Ba₂BeZrS₅ [No. 36]; HSE06; theoretical direct gap Eg^dir 1.91 eV; theoretical electronic band gap Eg with SOC included 1.76 eV
Sc₂(SeO₃)(SeO₄)(TeO₃) [No. 14]; HSE06; theoretical direct gap Eg^dir 5.46 eV; theoretical electronic band gap Eg with SOC included 5.38 eV; theoretical smallest direct gap including spin–orbit coupling (SOC) 5.46 eV
Na₂CuPS₄ [No. 82]; HSE06; theoretical direct gap Eg^dir 3.46 eV; theoretical electronic band gap Eg with SOC included 3.37 eV
BaGdAgS₃ [No. 63]; HSE06; theoretical direct gap Eg^dir 2.81 eV
FrNaH₂ [No. 129]; r2SCAN; theoretical direct gap Eg^dir 3.16 eV; theoretical electronic band gap Eg with SOC included 3.01 eV; theoretical smallest direct gap including spin–orbit coupling (SOC) 3.15 eV
MnV2Br6 [C2/m]; HSE06; theoretical direct gap Eg^dir 3.64 eV
Y₂(CN₂)₃ [No. 12]; GW (G0W0 from r²SCAN); theoretical direct gap Eg^dir 4.57 eV; quasiparticle residue at the top of the valence band 0.78; quasiparticle renormalization factor Z at the CBM 0.83; theoretical electronic band gap Eg with SOC included 4.34 eV; theoretical smallest direct gap including spin–orbit coupling (SOC) 4.57 eV
KOsCl2F6 [Pmmn]; r²SCAN+rVV10; theoretical direct gap Eg^dir 2.14 eV; theoretical electronic band gap Eg with SOC included 1.81 eV